PtCoNi2Si2 (space group #99)
functional: vdW-DF-C09
N(E) within ~0.4 eV of E_F: 0.671 states/eV per atom

TiNi2Al (space group P63/mmc), neutral Ni-on-Ti antisite, 32-atom cell
functional: mBEEF
N(E) within ~0.4 eV of E_F: 0.659 states/eV per atom